First-principles data

- SrCa3V4(PO4)8 [C2/m]: r2SCAN+U formation enthalpy -2.78 eV per atom
- ThSnPo [I4/mmm]: r²SCAN D_calc 9.91 g/cm3, energy above the lowest-energy combination of other phases -106 meV per atom, E_coh per atom 4.73 eV per atom, DOS at the Fermi level 0.17 per eV per atom
- ZrGe₂O₆ [C2/c, no. 15]: r²SCAN calculated E_gap 4.84 eV
- Zr2SnC MAX phase [P63/mmc], (0001) surface: r²SCAN r²SCAN adsorption energy of CO -3.18 eV
- BaPt₂Bi₂ [P2₁/m, no. 11]: r²SCAN atomic volume 26.4 A^3/atom
- Rh₃₁Sn [Pm3̄m, no. 221]: r²SCAN D_calc 12.35 g/cm3, energy above the lowest-energy combination of other phases 14 meV per atom, E_coh per atom 5.37 eV per atom, DOS at the Fermi level 1.28 per eV per atom
- In₄SnO₈ [C2/m, no. 12]: r²SCAN D_calc 6.27 g/cm3, energy above the lowest-energy combination of other phases 96 meV per atom, E_coh per atom 4.50 eV per atom
- ThPdSi [P6₃mc, no. 186]: GGA-PBEsol modulus of elasticity in shear 49 GPa, elastic modulus 132 GPa
- ZrO2 [Pca21], interstitial Mg: r2SCAN, against HSE06's band edges donor level below the CBM 0.62 eV, acceptor charge transition level referenced to the VBM 4.88 eV, trap depth of the deepest defect level, relative to the nearest band edge 0.93 eV
- MgNb₂Ru₃ [P4/mmm, no. 123]: r²SCAN atomic volume 15.7 A^3/atom
- CoAl3O6 [R3]: HSE atomic volume 8.4 A^3/atom
- Ba₁₅SrMn₈I₄₈ [P1, no. 1]: r2SCAN+U+rVV10 formation enthalpy -1.67 eV per atom
- SiTe (silicon monotelluride) [Cmc2₁, no. 36], (010) slab: band alignment in G0W0 (on r2SCAN's bands) IP (G0W0) 5.32 eV, G0W0 electron affinity 4.19 eV, VBO for holes coming from CdTe (G₀W₀, most stable face) -0.98 eV, lower of the electron and hole barriers from CdTe (G0W0) -0.98 eV, electron injection barrier from CdTe at the most stable face (G0W0) 0.30 eV
- Sc2Te3 [Fddd], interstitial Mg: a hydrogen-like model (on r2SCAN+rVV10's band mass) (remark: a hydrogen-like estimate) donor level below the CBM 0.01 eV, trap depth of the deepest defect level, relative to the nearest band edge 0.04 eV
- NaTaO₃ (sodium tantalate) [C2/m, no. 12]: HSE calculated E_gap 5.28 eV; vs experiment: NaTaO3 (phase not stated): band gap 4.0 eV (powder, NiO-loaded photocatalyst)
- La₂O₃ (lanthanum oxide) [R3̄, no. 148]: r²SCAN net spin moment 0.00 Bohr magnetons per atom
- Sm5Tl4 [I4/mmm]: r²SCAN atomic volume 29.1 A^3/atom
- Cd₃Ga₂Te₆ [C2, no. 5]: r2SCAN+rVV10 net spin moment 0.00 Bohr magnetons per atom
- Na₅Ru₁₉P₁₂ [P6̄2m, no. 189]: r²SCAN calculated E_gap 0.00 eV
- CePd5Al2 [I4/mmm], (001) surface: RPBE E_ads(H) from RPBE -0.65 eV, E_ads(S) from RPBE -2.28 eV, ΔE_H* − ΔE_S* (RPBE) 1.63 eV
- α-quartz BeF2 [P3121]: r²SCAN bulk modulus B 24 GPa; vs experiment: BeF2 (amorphous): bulk modulus 19 GPa (adiabatic)
- Cs₃Y₃HgCd₂Se₉ [Cmcm, no. 63]: r2SCAN+rVV10 D_calc 5.36 g/cm3, energy above the lowest-energy combination of other phases 0 meV per atom, E_coh per atom 3.96 eV per atom
- CdZn4Se5 [I-4], neutral Cd vacancy, Cd-rich: r2SCAN+rVV10 defect formation enthalpy ΔHf 3.60 eV
- ZrMoN [P4/nmm, no. 129], dilute-limit Nb incorporation: r²SCAN niobium heat of solution -1.49 eV, solution enthalpy ΔH_sol of Nb at the solid solubility limit -0.03 eV, relaxation volume of the Nb solute -3.6 Å3